Task: estimate the PBE+D3(BJ) result for rhombohedral bismuth selenide.
Answer: calculated VBM–CBM gap 0.15 eV
Measurements on it find a band gap of 0.27 eV (tetradymite, 298 K).

Q: What does r2SCAN give for Sn3GeSi8 [C2]?
A: The ρ is 3.827 g/cm3, the mean nearest-neighbor separation is 2.443 Å, the cell parameter a is 5.731 Å, the unit-cell parameter b is 17.26 Å, the c is 5.731 Å and the lattice angle β of the conventional cell is 90.03 deg.

Q: What does PBE give for Na2FeCdAs2 [P-4m2]?
A: The total magnetic moment per atom is 0.60 μB per atom.

Task: estimate the SevenNet-l3i5 (machine-learned potential) result for ordered Sn0.5Ge0.5S [Cm] (remark: doubtful: it relaxed to a cell whose proportions differ from the given one's by over 8%).
Answer: ΔHf -0.32 eV per atom

Q: What does PBE+D3(BJ) give for an atomically thin sheet of ordered Zr0.75Hf0.25Se2 [Pmm2] (2 layers)?
A: The cleaving energy is 0.41 J/m^2.

Task: estimate the LAK result for PdSn4 [Ccce] (remark: doubtful).
Answer: electronic DOS in a window of about ±0.4 eV centered on the Fermi energy 0.391 states/eV per atom

Task: estimate the r2SCAN result for Si-site Ga (GaSi) (site 5 of 5) in Si5C3Ge2 [Cm] (20% Ga).
Answer: cell parameter a 11.92 Å, unit-cell parameter b 3.107 Å, c 8.640 Å and relative change in volume per atom -0.821 %

Q: What does PBE give for the (110) surface plane of Li (lithium) [Fm-3m] (7.6 Å film) (remark: doubtful: it includes the strain energy of another functional's geometry)?
A: The E_surf is 0.52 J/m^2.

Task: estimate the PBEsol result for Bi-site Ti (TiBi) (site 2 of 2) in a sheet of Bi2InSbTe6 (1 in 4).
Answer: cell parameter a 4.223 Å, unit-cell parameter b 7.369 Å, height difference Δz between the highest and lowest atoms 7.519 Å, ⟨d⟩ from the doped site to its 6 NNs 2.797 Å and relative variation of the area per atom -2.371 %

Task: estimate the PBEsol result for a (111)-oriented GdTl3 surface [Pm-3m] (5.5 Å film).
Answer: work function Φ 3.62 eV

Q: What does HSE06@PBE give for an atomically thin sheet of PbSn3O4 [P4mm] (3 layers)?
A: The calculated minimum vertical band gap is 1.090 eV.

Task: estimate the r2SCAN result for half-Heusler ZrCoBi.
Answer: calculated largest energy gap near the Fermi level 1.131 eV and calculated energy gap between occupied and unoccupied states 1.131 eV